Computed values

At the HLE17 level, the neutral Cd_i defect in ordered Mg0.25Cd0.5Zn0.25Se in P-42m, no. 111 (supercell of 32 atoms) shows a calculated widest band gap in the vicinity of the Fermi level of 1.278 eV and a calculated E_LUMO − E_HOMO of 1.127 eV. According to HSE06, the neutral Vac_Te defect (site 3 of 4) in ordered Mg0.125Cd0.875Te in Fmm2, no. 42 (supercell of 32 atoms) has a calculated widest band gap in the vicinity of the Fermi level of 1.793 eV and a calculated E_LUMO − E_HOMO of 1.793 eV. At the DD-RSH-CAM level, Y substituting for Ca in cubic CaSiO3 perovskite in Pm-3m (25% Y) (remark: doubtful: the cell's symmetry or starting geometry may have kept it from a lower structure) shows a calculated widest band gap in the vicinity of the Fermi level of 6.363 eV. According to PBEsol, ordered In0.4Al0.6P0.2As0.8 in I-4m2, no. 119 has a calculated widest band gap in the vicinity of the Fermi level of 0.930 eV and a calculated E_LUMO − E_HOMO of 0.930 eV. According to HSE06, the neutral Vac_Ga defect (next to 3 As and 1 Sb) in ordered GaP0.25As0.5Sb0.25 in Pm, no. 6 (supercell of 32 atoms) has a calculated widest band gap in the vicinity of the Fermi level of 0.302 eV and a calculated E_LUMO − E_HOMO of 0.000 eV. At the DD-r2SCANH level, InAl2N3 in Imm2 shows a calculated widest band gap in the vicinity of the Fermi level of 3.534 eV and a calculated E_LUMO − E_HOMO of 3.534 eV. At the HSE06 level, the neutral Vac_Sn defect (site 3 of 3) in ordered SnS0.2Te0.8 in C2/m, no. 12 (supercell of 30 atoms) shows a calculated widest band gap in the vicinity of the Fermi level of 0.438 eV and a calculated E_LUMO − E_HOMO of 0.000 eV. According to DD-RSH-CAM, a neutral Br vacancy in FrNiBr3 in P63/mmc (30-atom cell) has a calculated widest band gap in the vicinity of the Fermi level of 3.797 eV, a calculated E_LUMO − E_HOMO of 1.900 eV, a net spin magnetisation per cell of 11 μ_B and a largest local spin magnetic moment μ_spin of 1.833 μ_B. According to CAM-B3LYP, a neutral I-on-Br antisite (2-fold site) in Zn3AsBr2I in Pm (28-atom cell) has a calculated widest band gap in the vicinity of the Fermi level of 4.783 eV and a calculated E_LUMO − E_HOMO of 4.783 eV. According to MS1, a sheet of SbSeCl has a calculated widest band gap in the vicinity of the Fermi level of 1.488 eV and a calculated E_LUMO − E_HOMO of 1.488 eV. At the HSE06 level, defect pyrochlore potassium niobium oxide shows a calculated widest band gap in the vicinity of the Fermi level of 4.570 eV and a calculated E_LUMO − E_HOMO of 4.570 eV. According to HSE06, Ag substituting for Pt in Cs2PtH4 in P42/mnm (1 in 4) has a calculated widest band gap in the vicinity of the Fermi level of 2.337 eV, a calculated E_LUMO − E_HOMO of 1.175 eV, a net spin magnetisation per cell of 1 μ_B and a largest local spin magnetic moment μ_spin of 0.195 μ_B.